Calculated properties

Q: What does r2SCAN meta-GGA give for F₆NiRh [No. 148]?
A: The E_hull is 0.0 meV/atom, the crystal binding energy relative to isolated atoms is 3.86 eV per atom and the density is 4.87 g/cc.